DFT results

r2SCAN+rVV10//rev-vdW-DF2 run on CHOH adsorbed on the Co(0001) surface (remark: the same calculation in rev-vdW-DF2 missed its lab check; some starts fell apart, so it may be short-lived) finished: formation energy w.r.t. CH4(g) + H2O(g) + H2(g) = 1.78 eV
r²SCAN run on substitutional Mg on the Hf site in the TiN(001)/m-HfO2(010)/TiN(001) metal–insulator–metal stack, in monoclinic HfO2, 3.2 Å from the outermost electrode layer at interface 1, site with 7 O nearest neighbours, areal density 9.4×10¹³ cm⁻² (remark: one site in one model) finished: Bader charge transfer from defect to electrode, in electrons gained by the electrode = -0.88, shortest bond length of the Mg atom, to O = 1.92 Å, Bader charge on Mg = 1.77 e
GGA-PBEsol run on Be and Sn co-doped wurtzite AlN (12.5% and 12.5% of cation sites, respectively), stress-free, Al36Be6Sn6N48 SQS supercell, one configuration (remark: the same calculation in r2SCAN+rVV10 missed its lab check) finished: thickness-mode electromechanical coupling coefficient kt² = 7.4 %
GGA-PBEsol run on diffusion of the Al self-interstitial along the Σ5 (310)[001] symmetric tilt grain boundary in CsCl-type RuAl (remark: not checked against measurements; may depend on the cell's width) finished: migration barrier E_m, [1-30] direction = 3.00 eV
r²SCAN run on polar Pca2₁ ZrO2 with anion-site N at 3.12% and charge-compensating O vacancies at 1.56% of the O sites, zero stress, Zr32O61N2 supercell, single domain, axis 1 ∥ long axis, axis 3 ∥ P (fluorite reference) (remark: not checked against measurements) finished: piezoelectric stress coefficient e33 = -1.09 C m⁻², piezoelectric stress coefficient e31 = -1.58 C m⁻², piezoelectric stress coefficient e32 = -1.65 C m⁻², piezoelectric stress coefficient e15 = -0.23 C m⁻², piezoelectric stress coefficient e24 = 0.71 C m⁻²
r2SCAN+rVV10 run on slab model of the orthorhombic Pca21 HfO2 (011) surface (free-standing, 8 cation layers), in-plane lattice biaxially strained by +1.5%, c is the polar axis, negative face decorated with H⁺ and positive face with OH⁻, each at 1 per 38 Å² (remark: not checked against measurements) finished: surface energy σ (mean of both faces, relative to the equally strained crystal and free H2O at 0 K) = 1.48 J/m2, energy relative to the bulk monoclinic (P21/c) phase without strain and free H2O at 0 K = 505.6 meV per cation, bulk energy difference ΔE (equally strained parent crystal minus unstrained monoclinic P21/c) = 63.0 meV per cation, adsorption energy ΔE_ads of H2O on the bare slab, normalized per pair of surface charges added (negative if stabilizing) = -2.883 eV
ωB97X-D3(BJ) run on gas-phase ligand exchange Ir(Me-amd)(CO)2 + BH3 → IrH(CO)2 + BH2N(C(CH3)(NCH3))(CH3), Me-amd: N,N'-dimethylacetamidinate finished: reacting Ir-N bond length in reactant 1 = 2.08 Å, Mayer bond order (MBO) of the reactive Ir–N bond in the first reactant = 1.02, Hirshfeld partial charge on the Ir atom of the first reactant = 0.06 e, reacting B-H bond distance in reactant 2 = 1.20 Å, BO_Mayer(B–H) of the reacting bond in reactant 2 = 0.98, Hirshfeld charge of the boron atom in the second reactant = 0.18 e
RPBE//rev-vdW-DF2 run on CH3CCHC(CH3)O* on Al/Ir-terminated IrAl(110) (remark: the same calculation in rev-vdW-DF2 missed its lab check) finished: formation energy w.r.t. CH4(g) + H2O(g) + H2(g) = 5.95 eV
transition-state theory on optB88-vdW//r2SCAN+rVV10 run on amorphous Si3N4 with surface densities of 4.3 NH2 and 4.3 NH per nm², tetrakis(ethylmethylamido)hafnium adsorbed, 2.33 nm² surface unit cell, gas-phase pressure of 10 Pa (remark: not checked against measurements; one patch of a glass that a learned potential made; the slab has a lower form) finished: log10(θ) at adsorption-desorption equilibrium for the intact molecule, 250 °C, reactions ignored = -5.2
rev-vdW-DF2 on r2SCAN+rVV10 geometries run on one Nb atom on defect-free freestanding single-layer 1T-PtSe2 (remark: the same calculation in r2SCAN+rVV10 missed its lab check) finished: binding strength at the deepest site, measured from the isolated atom (positive if bound) = 6.40 eV
LC-ωPBE-D3(BJ)/SMD//B3LYP-D4 run on F⁻-mediated splitting of Sn(OH)3-OSn(OH)3 (SnO2 model cluster) at its Sn–O bond under aqueous conditions, plus 4 explicit H2O, etchant conc. 1 M, route beginning with attachment of the incoming group to the metal (remark: this method missed its lab check; the change with temperature is unreliable; the metal has fewer neighbors than in many solids, so may react far more easily than its film; the metal may hold too few waters; ωB97M-V's barriers on metals are below measured ones; forms with a further bridge, which can be much lower, were left out) finished: base-10 logarithm of the per-bond Eyring rate in s⁻¹ at 80 °C and an etchant concentration of 1 mol L⁻¹ = 5.0
PBEsol ΔSCF on r2SCAN geometries run on ZB GaAs, gallium–arsenic divacancy (V(Ga)–V(As)), charge -2, atom: Ga with 3 As at 2.51 to 2.63 Å and 1 Ga at 2.92 Å, 2.0 Å from the defect (remark: such values missed their lab check, which had only other elements; one k-point can split like atoms by about 0.3 eV) finished: Ga 2p XPS chemical shift relative to the defect-free host = -0.55 eV
r2SCAN-D4//ωB97X-D3(BJ) run on gas-phase dissociative electron attachment e⁻ + Al(vinyl)Cl → AlCl + C2H3⁻ (remark: not checked against measurements) finished: thermodynamic energy threshold E_thr at 0 K = 1.45 eV
r2SCAN-D4//ωB97X-D3(BJ) run on gaseous IrBr(CO)3, name: bromotricarbonyliridium (remark: not checked against measurements) finished: vertical ionisation energy (VIE) = 9.01 eV, adiabatic ionization energy = 8.95 eV, electron affinity at the fixed neutral geometry = 1.53 eV, adiabatic electron affinity (EA_a) = 1.90 eV, anion VDE = 2.19 eV
r2SCAN+rVV10 run on wurtzite ZnO with Li on 25% of the cation sites and Sc on 25% of the cation sites, stress-free, one quasi-random Zn24Li12Sc12O48 cell, single domain (remark: this method missed its lab check) finished: thin-film piezoelectric coefficient d33,f along c, substrate-clamped = 39.01 pm/V
a collision-limit estimate on CCSD(T)//PBE0-D3(BJ) run on gas-phase reaction Zr(NMe2)(OMe)3 → Zr(NMe2)(OMe)2 + OMe (remark: not checked against measurements) finished: log10 k_∞ (s⁻¹), upper bound, 200 °C = -33.1, log10 k_∞ (s⁻¹), upper bound, 300 °C = -24.0, log10 k_∞ (s⁻¹), upper bound, 400 °C = -17.6
rev-vdW-DF2//r2SCAN+rVV10 run on β-ZrF4(100) slab with one ZrF4 unit added, reaction Zr* + TMEDA(g) → Zr(TMEDA)* (TMEDA = tetramethylethylenediamine) at the added Zr atom (originally bonded to 6 F), 1.54 nm^2 surface supercell (remark: not checked against measurements) finished: ΔE of ligand uptake = -2.38 eV
ωB97M-V//ωB97X-D3(BJ) run on the gas-phase ligand exchange WF6 + SiH2I2 → WF5I + SiH2FI finished: κ_Eckart (highest TS, 100 °C) = 1, κ_Eckart (highest TS, 200 °C) = 1, κ_Eckart (highest TS, 300 °C) = 1, κ_Eckart (highest TS, 400 °C) = 1
RPBE ΔSCF on r2SCAN+rVV10 geometries run on gaseous tetrakis(ethylmethylamido)tin (Sn(NEtMe)4), Sn atom (bonded to 4 N), gas phase, single molecule finished: core-level Sn 3d5/2 binding-energy shift (relative to Sn bonded to 4 C in gaseous SnMe4) = 0.11 eV
LAK + Landauer transport run on copper on the Al sublattice at the Σ3 (111)[1-10] symmetric tilt grain boundary in NiAl with the CsCl structure, areal solute density 1.76 atoms/nm² (remark: the same calculation in r2SCAN missed its lab check on pure metals' clean boundaries; the solute hardly binds there; the solute's site lies off the boundary plane; may not be converged) finished: excess specific resistance relative to the clean boundary = 0.1 fΩ m², resistance-area product = 0.817 fΩ m², mean probability of electron backscattering at the interface = 46.8 %, G/A (Landauer) = 0.5731 ×10¹⁵ S/m²
r²SCAN run on Si in No. 227, ordered alloy with Zn substituting for 1 of 16 Si atoms, charge-neutral Si15Zn cell with F-43m symmetry, sheared on the (111) plane in the [11-2] direction, remaining stresses relaxed to zero finished: volume strain ε_V under 1.4% applied shear strain = 0.0 %, volume strain ε_V under 3.5% applied shear strain = 0.0 %, volume strain ε_V under 7% applied shear strain = -0.1 %, volume strain ε_V under 10.5% applied shear strain = -0.3 %, volume strain ε_V under 14% applied shear strain = -0.6 %, volume strain ε_V under 17.5% applied shear strain = -1.0 %
PBEsol + Boltzmann transport with a constant mean free path run on orthorhombic BaZn5 in No. 63, structure relaxed with r2SCAN, axes chosen so that a > b > c (remark: the same calculation in r2SCAN missed its lab check) finished: ordinary R_H at 295 K (H ∥ a, low-field limit, negative if electron-like) = 9.89 ×10⁻¹⁰ m³/C, normal Hall coefficient at 295 K (low field along b, negative for n-type conduction) = 5.55 ×10⁻¹⁰ m³/C, ordinary weak-field Hall coefficient at 295 K with the field along the c axis (negative for electron-like carriers) = -0.037 ×10⁻¹⁰ m³/C, ordinary Hall effect (OHE) coefficient averaged over orientations at 295 K (weak field, negative for electrons) = 5.13 ×10⁻¹⁰ m³/C
RPBE//rev-vdW-DF2 run on CH2C(CH2)O* + O* → CH2C(CH)O* + OH* on Ru(10-15) (remark: not checked against measurements) finished: reaction energy relative to isolated adsorbed species, without coadsorbate interactions = 0.41 eV
r2SCAN-D4//ωB97X-D3(BJ) run on gas-phase dissociative electron attachment e⁻ + HfCl3(NHMe) → HfCl3⁻ + NHMe (remark: not checked against measurements) finished: thermodynamic energy threshold E_thr at 0 K = 3.13 eV